Computed values

gas-phase dissociation Al(allyl)Me2⁺ → AlMe2⁺ + allyl by ωB97M-V//ωB97X-D3(BJ) (remark: not checked against measurements) => E_diss at 0 K 1.26 eV
dissociation of gas-phase RhH(PF3)3⁺ into Rh(PF3)3⁺ and H by ωB97M-V//ωB97X-D3(BJ) (remark: not checked against measurements) => E_diss at 0 K 2.17 eV
gas-phase reaction AuF3⁻ → AuF2 + F⁻ by ωB97M-V//ωB97X-D3(BJ) (remark: not checked against measurements) => E_diss at 0 K 2.89 eV
the gas-phase dissociation SnCl(OH)2⁻ → Sn(OH)2⁻ + Cl by ωB97M-V//ωB97X-D3(BJ) (remark: not checked against measurements) => E_diss at 0 K 4.76 eV
dissociation of gaseous ReI3⁺ into ReI2 and I⁺ by ωB97M-V//ωB97X-D3(BJ) (remark: not checked against measurements; includes a large, rough spin-orbit shift) => E_diss at 0 K 4.49 eV
the gas-phase dissociation GeH3Et⁺ → GeH3⁺ + C2H5 by ωB97M-V//ωB97X-D3(BJ) (remark: not checked against measurements) => E_diss at 0 K 1.66 eV
gas-phase dissociation CF3COMe⁺ → CF3CO⁺ + CH3, parent molecule: 1,1,1-trifluoroacetone by ωB97M-V//ωB97X-D3(BJ) (remark: not checked against measurements) => E_diss at 0 K 1.94 eV
the gas-phase dissociation IrH2F2⁻ → IrH2F + F⁻ by ωB97M-V//ωB97X-D3(BJ) (remark: not checked against measurements) => E_diss at 0 K 3.16 eV
dissociation of gas-phase MoCl4I⁺ into MoCl3I⁺ and Cl by ωB97M-V//ωB97X-D3(BJ) (remark: not checked against measurements; unsure, as CCSD(T) disagrees; a ground state's spin is unsure) => E_diss at 0 K 1.21 eV
the gas-phase dissociation AlMe2(vinyl)⁻ → AlMe2 + C2H3⁻ by ωB97M-V//ωB97X-D3(BJ) (remark: not checked against measurements; the ion is at best metastable) => E_diss at 0 K 3.22 eV
reaction PtI3⁺(g, rearranged) → PtI2⁺(g) + I(g) by ωB97M-V//ωB97X-D3(BJ) (remark: not checked against measurements; includes a large, rough spin-orbit shift; a ground state's spin is unsure) => E_diss at 0 K 1.77 eV
the gas-phase dissociation Nb(NtBu)Cl3⁺ → NbCl3⁺ + NtBu by ωB97M-V//ωB97X-D3(BJ) (remark: not checked against measurements) => E_diss at 0 K 4.18 eV